Compound  Case  Method  Remark  Eb vs. free H atom (EF = EV of Si, positive if bound) [eV]  Binding energy referenced to a single H atom in vacuum (Fermi level midway between the Si VBM and CBM, positive for exothermic binding) [eV]  Binding energy relative to an isolated H atom with the Fermi level at the Si conduction band minimum (positive = bound) [eV]
O dangling bond (backed by one Si) with added H near the interface of SiO2 on Si(001) under 1.5% biaxial tension  5.4 Å from interface 1 on the amorphous SiO2 side  DFT (r2SCAN)  one site in one model; a lower structure may be missing; the same calculation in HSE06 missed its lab check  4.86  4.61  4.35